PBEsol+D3(BJ) gives ordered MgSi0.5Ge0.5P0.5Sb1.5 (space group P1) a volume of 27.4 Å³ per atom.
r²SCAN+D3(BJ)-ATM gives KSrRhH6 (space group F-43m) (+3% biaxial strain in the (110) plane) a volume of 13.1 Å³ per atom.
DFT (LDA) predicts that SrBa2S3 (space group P-3m1) has a volume of 29.4 Å³ per atom.
DFT-r2SCAN gives Zn2Cd2Be3Se7 (space group R3m) a volume of 21.9 Å³ per atom.
MACE-MPA-0 (machine-learned potential) gives Sr2SiO4 (space group P21/m) (at 4 GPa) a volume of 14.5 Å³ per atom.
DFT-r2SCAN gives VTi3C2N2 (space group Cmmm) a volume of 9.5 Å³ per atom.
DFT-PBEsol predicts that Cd2MgS3 (space group Immm) has a volume of 19.0 Å³ per atom.
GFN1-xTB (tight binding) gives WZrS4 (space group Cm) (remark: doubtful: it relaxed to a cell whose proportions differ from the given one's by over 8%) a volume of 18.9 Å³ per atom.